DFT results

When La₂Sn₃Bi₃ in Pmmm is calculated with r2SCAN+rVV10, the bulk modulus is 58 GPa.
We ran r2SCAN meta-GGA on BaSrGaAl in Amm2 and found that its bulk modulus is 25 GPa.
When Na₂Si₃O₇ in C2/c is calculated with r2SCAN meta-GGA, the bulk modulus is 112 GPa.
When VN3S2Br2 in P-1 is calculated with r2SCAN+rVV10, the bulk modulus is 17 GPa.
When PdAuF₅ in P1̄ is calculated with r2SCAN meta-GGA, the bulk modulus is 37 GPa.
When Ca₂RhPt₃Si₄ in P4̄m2 is calculated with r2SCAN meta-GGA, the bulk modulus is 145 GPa.
We ran r2SCAN meta-GGA on CeHf₇O₁₆ in P1̄ and found that its bulk modulus is 207 GPa.
We ran r2SCAN meta-GGA on Tl₂C₂O₄ in P2₁/c and found that its bulk modulus is 18 GPa.
When TiFeNiIr in Pmmm is calculated with r2SCAN meta-GGA, the bulk modulus is 212 GPa.
We ran r2SCAN meta-GGA on Ca2Pd3PtGe4 in P-4m2 and found that its bulk modulus is 102 GPa.
We ran r2SCAN meta-GGA on ScRhIrIn in F4̄3m and found that its bulk modulus is 179 GPa.
When Co₂AlO₄ in Imma is calculated with r2SCAN+U, the bulk modulus is 212 GPa.
We ran r2SCAN meta-GGA on Eu₂O₂Br in C2/m and found that its bulk modulus is 56 GPa.
When Mg6Pd5As in Immm is calculated with r2SCAN meta-GGA, the bulk modulus is 95 GPa.
We ran r2SCAN meta-GGA on Cu₆SnWSe₈ in F4̄3m and found that its bulk modulus is 53 GPa.
We ran r2SCAN meta-GGA on NaMo₃Se₃ in P6₃/m and found that its bulk modulus is 40 GPa.
We ran r2SCAN meta-GGA on Pd6Sn2Si in P-62m and found that its bulk modulus is 157 GPa.
When BaCuNiF₇ in C2 is calculated with r2SCAN+U, the bulk modulus is 70 GPa.
When CuMnHfSe4 in Imma is calculated with r2SCAN meta-GGA, the bulk modulus is 70 GPa.
When Cs2NaVCl6 in Fm-3m is calculated with r2SCAN+U+rVV10, the bulk modulus is 27 GPa.
We ran r2SCAN+rVV10 on HgSbAs in R3m and found that its bulk modulus is 19 GPa.
When LaPdGe in I4₁md is calculated with r2SCAN meta-GGA, the bulk modulus is 94 GPa.
When Sr₂Cu₂HfS₅ in C2/m is calculated with r2SCAN meta-GGA, the bulk modulus is 63 GPa.
When Ni₃PdGe₄ in Pm is calculated with r2SCAN meta-GGA, the bulk modulus is 146 GPa.